Calculated properties

When thermal ALD of Ru on Ru(0001) from Ru(cymene)(chd), then CH3CH2I, then H2 (doses: 10 Pa for 2 s then 100 Pa for 10 s then 100 Pa for 10 s, with 5 s purges, chd: 1,3-cyclohexadiene, cymene: p-cymene) is calculated with a mean-field microkinetic model on r²SCAN+rVV10//rev-vdW-DF2 (worse than guessing on published processes) (remark: this model missed its lab check; the model has no sink for the precursor's carbon, so any that stays limits growth; no growth of Ru, with solid C favoured; that may be false, as this functional puts deposition too far uphill; not yet steady), the net Ru growth per cycle (100 °C) is 0.085 atoms/nm².